## tetragonal Al₂GaY₅ [I4/mcm]
r²SCAN results
electrons per atom (filled shells, Y 4d): 1.9
band centre from the Fermi level (filled shells, Y 4d): -1.40 eV
electrons per atom (filled shells, Ga 4s): 1.2
band centre from the Fermi level (filled shells, Ga 4s): -5.98 eV
electrons per atom (filled shells, Ga 4p): 2.7
band centre from the Fermi level (filled shells, Ga 4p): -1.39 eV